Calculated properties

| formula | symmetry | method | relative energy of the chalcopyrite form [meV per atom] |
|---|---|---|---|
| AuGaO2 | R-3m | r²SCAN | 349 |
| RbIrS2 | R-3m | r²SCAN | 146 |
| NaScS2 | R-3m | r²SCAN | 239 |
| 3R-AgScO2 | - | r²SCAN | 247 |